## Cs3Ag2ZnF9 (space group P4/mmm)
r2SCAN meta-GGA results
ωp: 2.25 eV
Fermi velocity vF (rms): 3.75 ×10⁵ m/s
product of resistivity and mean free path: 38.5 ×10⁻¹⁶ Ω m²
lowest free-carrier plasma energy: 0.79 eV
max. plasma freq.: 2.70 eV
resistivity–mean free path product along the best axis: 27.6 ×10⁻¹⁶ Ω m²

## Zr4TiGa3 (space group Pmm2)
r2SCAN meta-GGA results
ωp: 2.97 eV
Fermi velocity vF (rms): 2.85 ×10⁵ m/s
product of resistivity and mean free path: 16.9 ×10⁻¹⁶ Ω m²
lowest free-carrier plasma energy: 1.73 eV
max. plasma freq.: 3.66 eV
resistivity–mean free path product along the best axis: 11.6 ×10⁻¹⁶ Ω m²

## MgAl11 (space group P6/mmm)
r2SCAN meta-GGA results
ωp: 9.70 eV
Fermi velocity vF (rms): 12.5 ×10⁵ m/s
product of resistivity and mean free path: 6.88 ×10⁻¹⁶ Ω m²
lowest free-carrier plasma energy: 9.22 eV
max. plasma freq.: 9.92 eV
resistivity–mean free path product along the best axis: 6.80 ×10⁻¹⁶ Ω m²

## V8Ga2C3N3 (space group P-3m1)
r2SCAN meta-GGA results
ωp: 1.73 eV
Fermi velocity vF (rms): 1.57 ×10⁵ m/s
product of resistivity and mean free path: 29.8 ×10⁻¹⁶ Ω m²
lowest free-carrier plasma energy: 0.49 eV
max. plasma freq.: 2.09 eV
resistivity–mean free path product along the best axis: 20.5 ×10⁻¹⁶ Ω m²

## Nb4FeSi (space group I422)
r2SCAN meta-GGA results
ωp: 2.05 eV
Fermi velocity vF (rms): 1.77 ×10⁵ m/s
product of resistivity and mean free path: 23.1 ×10⁻¹⁶ Ω m²
lowest free-carrier plasma energy: 2.04 eV
max. plasma freq.: 2.05 eV
resistivity–mean free path product along the best axis: 22.6 ×10⁻¹⁶ Ω m²

## Y11Ru4In9 (space group Cmmm)
r2SCAN meta-GGA results
ωp: 2.55 eV
Fermi velocity vF (rms): 3.56 ×10⁵ m/s
product of resistivity and mean free path: 29.8 ×10⁻¹⁶ Ω m²
lowest free-carrier plasma energy: 1.25 eV
max. plasma freq.: 3.95 eV
resistivity–mean free path product along the best axis: 13.6 ×10⁻¹⁶ Ω m²

## Ag5UCl12 (space group P-1)
r2SCAN+rVV10 results
ωp: 0.34 eV
Fermi velocity vF (rms): 0.89 ×10⁵ m/s
product of resistivity and mean free path: 435 ×10⁻¹⁶ Ω m²
lowest free-carrier plasma energy: 0.15 eV
max. plasma freq.: 0.53 eV
resistivity–mean free path product along the best axis: 196 ×10⁻¹⁶ Ω m²

## Pd2Cu3Au3 (space group Immm)
r2SCAN meta-GGA results
ωp: 6.29 eV
Fermi velocity vF (rms): 7.83 ×10⁵ m/s
product of resistivity and mean free path: 10.5 ×10⁻¹⁶ Ω m²
lowest free-carrier plasma energy: 5.97 eV
max. plasma freq.: 6.57 eV
resistivity–mean free path product along the best axis: 9.82 ×10⁻¹⁶ Ω m²